DFT results

## amorphous InGaZnO4, In atom (neighbours O at 2.05, 2.07, 2.14, 2.15 and 2.27 Å; nearest metal Ga at 3.04 Å; 5.32 Å from the defect) at an O vacancy (charge +1; the missing O was bonded to 2 In and 1 Ga; nearest metals In at 1.9 Å, In at 2.0 Å, Ga at 2.6 Å, Ga at 2.7 Å and In at 3.5 Å)
LAK on r2SCAN geometries results
remark: not checked against measurements; a learned potential made the glass; the isotropic part lacks core polarization
isotropic ¹¹⁵In hyperfine coupling: 93.0 MHz
principal ¹¹⁵In hyperfine value (smallest in size): 89.0 MHz
principal ¹¹⁵In hyperfine value (middle in size): 89.0 MHz
principal ¹¹⁵In hyperfine value (largest in size): 101 MHz